Simulation summary

Within rev-vdW-DF2, C–H bond cleavage in adsorbed 1,3-cyclohexadiene to give cyclo[CH₂CHCHCHCHCH]* and H* on Ru(101̄5) (chd: 1,3-cyclohexadiene) is found to have a C–H distance in the transition state, breaking bond of 1.44 Å, an imaginary frequency of the transition state (magnitude, rigid slab) of 585 cm^-1, a Bader charge on the adsorbate in the transition state (net) of -0.25 e and a ZPVE correction to the forward barrier height of -0.12 eV.
Within rev-vdW-DF2, the surface reaction CH₃N(CH₃)CH₂CN(CH₃)CH₃_ads → CH₃N(CH₂)CH₂CN(CH₃)CH₃_ads + H_ads on single-crystal Ni(111) is found to have a C–H distance in the transition state, breaking bond of 1.49 Å, an imaginary frequency of the transition state (magnitude, rigid slab) of 1001 cm^-1, a Bader charge on the adsorbate in the transition state (net) of -0.39 e and a ZPVE correction to the forward barrier height of -0.18 eV.
Within rev-vdW-DF2, C₂H₂* → CHC* + H* on the Si-terminated Mo₅Si₃(110) surface is found to have a C–H distance in the transition state, breaking bond of 1.54 Å, an imaginary frequency of the transition state (magnitude, rigid slab) of 994 cm^-1, a Bader charge on the adsorbate in the transition state (net) of -1.44 e and a ZPVE correction to the forward barrier height of -0.20 eV.
the reaction CH2OH* → CHOH* + H* on Si-terminated Mo3Si(110) was studied in rev-vdW-DF2, where its C–H distance in the transition state, breaking bond equals 1.76 Å, its imaginary frequency of the transition state (magnitude, rigid slab) equals 786 cm^-1, its Bader charge on the adsorbate in the transition state (net) equals -0.84 e and its ZPVE correction to the forward barrier height equals -0.18 eV.
the reaction cyclo[C(CH2CH3)CH2CH2CH2CH]* → cyclo[C(CH2CH3)CH2CH2CHCH]* + H* on Si-terminated CoSi2(111) was studied in rev-vdW-DF2, where its C–H distance in the transition state, breaking bond equals 1.45 Å, its imaginary frequency of the transition state (magnitude, rigid slab) equals 975 cm^-1, its Bader charge on the adsorbate in the transition state (net) equals -0.28 e and its ZPVE correction to the forward barrier height equals -0.18 eV.
Within rev-vdW-DF2, the reaction CH3CH2CH3* → CH3CH2CH2* + H* on Al/Rh-terminated RhAl(110) is found to have a C–H distance in the transition state, breaking bond of 1.67 Å, an imaginary frequency of the transition state (magnitude, rigid slab) of 891 cm^-1, a Bader charge on the adsorbate in the transition state (net) of -0.13 e and a ZPVE correction to the forward barrier height of -0.14 eV.
Within rev-vdW-DF2, the surface reaction CH₂C(O)CCO_ads → CHC(O)CCO_ads + H_ads on single-crystal Ir(211) is found to have a C–H distance in the transition state, breaking bond of 1.48 Å, an imaginary frequency of the transition state (magnitude, rigid slab) of 742 cm^-1, a Bader charge on the adsorbate in the transition state (net) of -0.60 e and a ZPVE correction to the forward barrier height of -0.15 eV.
Within rev-vdW-DF2, cyclo[CH₂CH₂CH₂CH₂CH₂CH₂]* → cyclo[CH₂CH₂CH₂CH₂CH₂CH]* + H* on Rh(211) is found to have a C–H distance in the transition state, breaking bond of 1.60 Å, an imaginary frequency of the transition state (magnitude, rigid slab) of 542 cm^-1, a Bader charge on the adsorbate in the transition state (net) of 0.00 e and a ZPVE correction to the forward barrier height of -0.12 eV.